Calculated properties

Compound	System	Functional	Remark	²⁷Al C_Q [MHz]	Voronoi atomic spin population ρ [electrons]
alpha-alumina	Oᵢ–Oᵢ complex, charge +1, spin 1/2, about C1 symmetry, nucleus: Al with 6 O at 1.77 to 1.98 Å, 1.77 Å from the atom with the most spin	r2SCAN on HSE06 geometries	-	-12.2	-0.005
AlN (aluminum nitride)	O_N–Hᵢ complex, charge +1, spin 1/2, about Cs symmetry, nucleus: Al with 3 N at 1.87 to 1.89 Å, 1 H at 1.96 Å and 1 O at 1.98 Å, 1.96 Å from the atom with the most spin, mean of 2 alike	r2SCAN on HSE06 geometries	this charge is never the stable one	13.1	0.004